Computed values

Q: What does B3LYP-D4/C-PCM give for intermediate, Hf-N cleavage in HfF3-NHHf(OH)3 by H3PO4 (aq), oxidized Hf-nitride surface cluster model (3 further explicit waters, etchant at 1 mol/L, a path on which the metal first binds the new group; at this point: with the bond whole and a new group other than water on the metal)?
A: The interatomic distance r(Hf-N) for the bond to the departing group is 2.281 Å.

Task: estimate the B3LYP-D4/C-PCM result for the fourth transition state in the aqueous cleavage of the Hf-N bond of Hf(OH)3-NHHf(OH)3 (a cluster model of the oxidised surface of a nitride of Hf) by H2O2 (keeping its O-O bond) (3 further explicit waters, etchant at 1 mol/L, a path on which the metal first binds the new group; at this point: Hf-N breaks).
Answer: interatomic distance r(Hf-N) for the bond to the departing group 3.450 Å and unsigned wavenumber of the imaginary mode 62 cm-1

Q: What does ωB97X-D3(BJ) give for the gas-phase reaction Hf(CH3O)(MeCp)2(CH3) + Si(NH2)4 → Hf(CH3O)(MeCp)(CH3)(NH2) + Si(NH2)3(cyclo[C(CH3)CHCHCHCH]) (second reactant: a molecular model of an amino group; surface modeled: silicon nitride)?
A: The r_Hf–N (new bond in product 1) is 2.05 Å, the BO_Mayer(Hf–N) of the new bond in product 1 is 1.11, the first product's Hirshfeld charge on hafnium is 0.65 e, the Si–C internuclear separation for the new bond in the second-listed product is 1.92 Å, the second-product Mayer bond order for the newly created Si–C bond is 0.86 and the Hirshfeld partial charge q(Si) in the second product is 0.45 e.